* L10 MnNi (P4/mmm): DFT (LDA) mean density of states in a window of roughly ±0.2 eV centred on E_F 0.974 states/eV per atom, mean Fermi velocity ⟨v_F⟩ 3.068 10⁵ m/s, spin polarization near E_F -39.40 %, max. atomic spin moment m_s 3.270 μ_B
* Ag1 Ga1 Ge2 Sr1 (I4̄m2): DFT-PBEsol crystallographic density D_x 6.457 g/cc, average nearest-neighbor distance ⟨d_NN⟩ 2.727 Å, unit cell dimension a 4.471 Å, c 10.56 Å, Ag-site bond length averaged over the 8 nearest neighbours 2.899 Å
* Ag3 Cl6 In2 Li1 (C2): hybrid DFT (HSE06) (remark: doubtful: it includes the strain energy of another functional's geometry) alloy formation enthalpy from the Immm parent compounds Li₂InCl₃ and Ag₂InCl₃ 1.886 meV/atom
* Al1 As2 Ga1 (R3̄m): SOGGA ΔH_f -0.12 eV per atom
* MgZn5Te6 (P3m1), -0.8% biaxial strain in the (10-10) plane: hybrid DFT (HSE06) theoretical lowest direct band-gap energy E_dir 2.279 eV
* RbHS (P21/m), +1.5% biaxial strain in the (010) plane: r2SCAN+D3(BJ)-ATM volume per atom 26.3 Å3/atom
* Au4 Rb4 S1 Se2 Te1 (Imm2): DFT (r2SCAN) unit cell dimension a 6.896 Å, cell length b 14.01 Å, c 8.365 Å, crystallographic density D_x 5.947 g/cc, average nearest-neighbor distance ⟨d_NN⟩ 2.772 Å, smallest first-neighbour distance of tellurium 2.591 Å
* Mg2 Pb3 (R3̄m): DFT (r2SCAN) (remark: without LO-TO splitting) highest Γ-point phonon frequency 198 cm^-1